AlFe$_{2}$Y [No. 51] by r2SCAN -> logarithmic volume derivative of the magnetic moment 0.79, bulk modulus 88.8 GPa
HfO$_{5}$Y$_{2}$ [No. 62] by r2SCAN -> per-atom electron population of the occupied Y(4d) states 1.1, Y 4d-band center vs. VBM (occupied states) -2.20 eV, per-atom electron population of the occupied Hf(5d) states 1.7, Hf 5d-band center vs. VBM (occupied states) -2.99 eV, per-atom electron population of the occupied O(2p) states 4.9, O 2p-band center vs. VBM (occupied states) -1.74 eV
CsI$_{8}$MnZn$_{2}$ [No. 148] by r2SCAN+U+rVV10 -> formation energy per atom -0.79 eV/atom
CaGe$_{4}$Ir$_{2}$ [No. 62] by r2SCAN -> Drude plasma energy ħΩ_p 3.72 eV, square root of the mean-square Fermi velocity 5.72 ×10⁵ m/s, electrical resistivity times electron MFP 21.9 ×10⁻¹⁶ Ω m², minimum plasma energy ħω_p 1.88 eV, Drude plasma energy (maximum over directions) 5.74 eV, electrical resistivity times electron mean free path (ρ·λ) for transport along the best axis 9.97 ×10⁻¹⁶ Ω m²